DFT results

crystal, functional, energy from the start [eV]
"Si: the Si(001) surface with 4 Ge added, structure 8e0dc8", PBEsol, -2.51